{"compound": "In0.5Al0.4375Ga0.0625As0.875P0.125/InP on InP(001)", "method": "HSE06 with spin–orbit coupling", "conduction band offset (InP relative to In0.5Al0.4375Ga0.0625As0.875P0.125) [eV]": -0.182, "valence band offset (In0.5Al0.4375Ga0.0625As0.875P0.125 relative to InP) [eV]": 0.181, "calculated band gap of In0.5Al0.4375Ga0.0625As0.875P0.125 [eV]": 1.39, "calculated band gap of InP [eV]": 1.38}
{"compound": "SrZrxHf1−xO3 (x = 0.25)/SrHfxTi1−xO3 (x = 0.25) heterostructure grown on PbHf0.25Ti0.75O3(001)", "method": "a dielectric-dependent hybrid with spin–orbit coupling", "remark": "this method failed a lab check: barrier for electrons", "conduction band offset (SrHf0.25Ti0.75O3 relative to SrZr0.25Hf0.75O3) [eV]": -1.99}
{"compound": "InxGa1−xSb (x = 0.25)/GaSb heterostructure grown on GaSb(001)", "method": "HSE06 with spin–orbit coupling", "conduction band offset (GaSb relative to In0.25Ga0.75Sb) [eV]": 0.106, "valence band offset (In0.25Ga0.75Sb relative to GaSb) [eV]": 0.0838, "calculated band gap of In0.25Ga0.75Sb [eV]": 0.400, "calculated band gap of GaSb [eV]": 0.589}
{"compound": "AlSb/AlAs0.25Sb0.75 on AlSb(001)", "method": "HSE06 with spin–orbit coupling", "conduction band offset (AlAs0.25Sb0.75 relative to AlSb) [eV]": -0.273, "valence band offset (AlSb relative to AlAs0.25Sb0.75) [eV]": 0.0304, "calculated band gap of AlSb [eV]": 1.54, "calculated band gap of AlAs0.25Sb0.75 [eV]": 1.30}
{"compound": "In0.75Al0.25As0.75Sb0.25/InxGa1−xSb (x = 0.125) heterostructure grown on GaSb(001)", "method": "HSE06 with spin–orbit coupling", "conduction band offset (In0.125Ga0.875Sb relative to In0.75Al0.25As0.75Sb0.25) [eV]": 0.446, "valence band offset (In0.75Al0.25As0.75Sb0.25 relative to In0.125Ga0.875Sb) [eV]": -0.523, "calculated band gap of In0.75Al0.25As0.75Sb0.25 [eV]": 0.531, "calculated band gap of In0.125Ga0.875Sb [eV]": 0.453}
{"compound": "Si1−xGex (x = 0.5)/Si1−xGex (x = 0.25) heterostructure grown on Si0.5Ge0.5(001)", "method": "HSE06 with spin–orbit coupling", "conduction band offset (Si0.75Ge0.25 relative to Si0.5Ge0.5) [eV]": -0.240, "valence band offset (Si0.5Ge0.5 relative to Si0.75Ge0.25) [eV]": 0.141, "calculated band gap of Si0.5Ge0.5 [eV]": 0.968, "calculated band gap of Si0.75Ge0.25 [eV]": 0.869}
{"compound": "Si1−xGex (x = 0.96875)/Si1−xGex (x = 0.84375) heterostructure grown on Si0.03125Ge0.96875(001)", "method": "HSE06 with spin–orbit coupling", "conduction band offset (Si0.15625Ge0.84375 relative to Si0.03125Ge0.96875) [eV]": 0.0299, "valence band offset (Si0.03125Ge0.96875 relative to Si0.15625Ge0.84375) [eV]": 0.0800, "calculated band gap of Si0.03125Ge0.96875 [eV]": 0.746, "calculated band gap of Si0.15625Ge0.84375 [eV]": 0.856}
{"compound": "InxAl1−xN (x = 0.0625)/AlN heterostructure grown on AlN(0001)", "method": "HSE06 with spin–orbit coupling", "conduction band offset (AlN relative to In0.0625Al0.9375N) [eV]": 0.481, "calculated band gap of In0.0625Al0.9375N [eV]": 4.97, "calculated band gap of AlN [eV]": 5.64}
{"compound": "Zn0.125Cd0.875Te/MgS0.125Te0.875 on Zn0.25Cd0.75Te(001)", "method": "HSE06 with spin–orbit coupling", "conduction band offset (MgS0.125Te0.875 relative to Zn0.125Cd0.875Te) [eV]": 0.749, "valence band offset (Zn0.125Cd0.875Te relative to MgS0.125Te0.875) [eV]": 0.715, "calculated band gap of Zn0.125Cd0.875Te [eV]": 1.30, "calculated band gap of MgS0.125Te0.875 [eV]": 2.77}
{"compound": "β-Al0.25In0.25Ga1.5O3/β-(AlxGa1−x)2O3 (x = 0.375) heterostructure grown on β-Ga2O3(−201)", "method": "a dielectric-dependent hybrid with spin–orbit coupling", "conduction band offset (β-Al0.75Ga1.25O3 relative to β-Al0.25In0.25Ga1.5O3) [eV]": 0.457, "calculated band gap of β-Al0.25In0.25Ga1.5O3 [eV]": 5.05, "calculated band gap of β-Al0.75Ga1.25O3 [eV]": 5.73}
{"compound": "InxAl1−xAs (x = 0.5625)/Al0.625Ga0.375As0.4375Sb0.5625 heterostructure grown on InAs(110)", "method": "HSE06 with spin–orbit coupling", "conduction band offset (Al0.625Ga0.375As0.4375Sb0.5625 relative to In0.5625Al0.4375As) [eV]": 0.619, "valence band offset (In0.5625Al0.4375As relative to Al0.625Ga0.375As0.4375Sb0.5625) [eV]": -0.346, "calculated band gap of In0.5625Al0.4375As [eV]": 0.762, "calculated band gap of Al0.625Ga0.375As0.4375Sb0.5625 [eV]": 1.04}
{"compound": "KNbO3/Ba0.5Sr0.5Hf0.25Ti0.75O3 on KNbO3(001)", "method": "a dielectric-dependent hybrid with spin–orbit coupling", "remark": "this method failed a lab check: barrier for electrons", "conduction band offset (Ba0.5Sr0.5Hf0.25Ti0.75O3 relative to KNbO3) [eV]": 0.678}
{"compound": "AlxGa1−xN (x = 0.25)/InxAl1−xN (x = 0.0625) heterostructure grown on GaN(0001)", "method": "HSE06 with spin–orbit coupling", "conduction band offset (In0.0625Al0.9375N relative to Al0.25Ga0.75N) [eV]": 0.695, "calculated band gap of Al0.25Ga0.75N [eV]": 3.68, "calculated band gap of In0.0625Al0.9375N [eV]": 4.72}
{"compound": "In0.1875Ga0.8125As/Al0.375Ga0.625As on GaAs(001)", "method": "HSE06 with spin–orbit coupling", "conduction band offset (Al0.375Ga0.625As relative to In0.1875Ga0.8125As) [eV]": 0.488, "valence band offset (In0.1875Ga0.8125As relative to Al0.375Ga0.625As) [eV]": 0.290, "calculated band gap of In0.1875Ga0.8125As [eV]": 1.03, "calculated band gap of Al0.375Ga0.625As [eV]": 1.81}
{"compound": "InAs1−xSbx (x = 0.875)/InSb heterostructure grown on In0.625Ga0.375Sb(110)", "method": "HSE06 with spin–orbit coupling", "remark": "a layer has next to no gap", "conduction band offset (InSb relative to InAs0.125Sb0.875) [eV]": 0.211}
{"compound": "Zn0.375Cd0.625Se/Hg0.125Cd0.25Mg0.625S0.375Se0.625 on InP(001)", "method": "HSE06 with spin–orbit coupling", "conduction band offset (Hg0.125Cd0.25Mg0.625S0.375Se0.625 relative to Zn0.375Cd0.625Se) [eV]": 0.287, "valence band offset (Zn0.375Cd0.625Se relative to Hg0.125Cd0.25Mg0.625S0.375Se0.625) [eV]": 0.519, "calculated band gap of Zn0.375Cd0.625Se [eV]": 1.62, "calculated band gap of Hg0.125Cd0.25Mg0.625S0.375Se0.625 [eV]": 2.42}